compound	space group	system	functional	remark	result
Eu3Mg2Cu2P4	P-3m1	-	r2SCAN meta-GGA	-	transverse elastic wave velocity in the polycrystal 3.009 km s⁻¹; ΘD (elastic) 360.9 K
InBaSiH	#156	-	mTASK	-	average electron effective mass 0.28 m_0
BeMgCd4Se5Te	#8	-	r2SCAN meta-GGA	-	harmonic mean of the directional hole effective masses 0.396 m_0
TiSn2S3Se3	#156	-	r²SCAN+D3(BJ)	-	frequency of the lowest Γ-point optical mode (negative values denote imaginary frequencies) 20.17 cm⁻¹
LaMg2Zn2	I4/mmm	on the lattice of SrMg2Zn2	HSE06 hybrid DFT	-	electronic DOS in a window of about ±0.2 eV centered on the Fermi energy 0.666 states/eV per atom
NiCu6Zn	P4/mmm	-	MACE-MPA-0 (machine-learned potential)	-	bulk modulus 130 GPa
SnSc	#63	-	DFT-LDA	-	frequency of the lowest Γ-point optical mode (negative values denote imaginary frequencies) 72.54 cm⁻¹
potassium hexafluorotantalate (KTaF6)	#148	on the lattice of TlTaF6	r2SCAN meta-GGA	-	ε(0) 4.2
ZrIr2Pd	P4/mmm	-	HSE12s	-	calculated VBM–CBM gap 0.00 eV
Ti2S	#194	-	DFT (PBEsol)	without LO-TO splitting	maximum zone-center phonon frequency (no LO-TO splitting) 371 cm⁻¹
La3YSe6	P3m1	-	DFT (PBEsol)	-	calculated VBM–CBM gap 1.61 eV
Ni8CrV	#83	-	MACE-MPA-0 (machine-learned potential)	-	volume 11.1 Å³ per atom